1. F occupying the oxygen site in amorphous 1:1:2 In-Ga-Zn oxide, on the oxygen site formerly bound to zinc at 1.98 and 2.13 Å and to indium at 2.11 and 2.21 Å: HSE06 (remark: a learned potential made the glass; not checked against measurements; one site in one model) O-vacancy filling reaction energy vs. ½F2 (q_empty = 0, q_filled = +1, EF at CBM, favorable below zero) -4.17 eV, O-vacancy filling reaction energy vs. ½F2 (q_empty = +2, q_filled = +1, EF at CBM, favorable below zero) -4.93 eV
2. breaking of the silicon-silicon bond in Si(OH)3-SiH3 (a molecular model of silicon) by the F⁻ ion in water, 1 M etchant, 4 more waters treated explicitly, associative channel: DLPNO-CCSD(T)/CBS//B3LYP-D4 plus ωB97M-V/SMD solvation (remark: this method missed its lab check; the change with temperature is unreliable) log10 of the Eyring rate constant per bond (s⁻¹) at 80 °C and 1 M etchant 3.9